Calculated properties

compound & space group & functional & mean Bader charge (C) [e] & mean Bader charge (H) [e] & mean Bader charge (O) [e] & mean Bader charge (N) [e] \\
\hline
C₁₇H₁₇N₃O₃ & P-1, No. 2 & r2SCAN+rVV10 & 0.35 & 0.09 & -1.17 & -1.30 \\